Calculated properties

At the DFT-LDA level, monoclinic In3Al3Sb5P [Cm, #8] shows a ΔE_mix vs. R3m InAlSb2 and R3m InAlP2 of 11.77 meV/atom.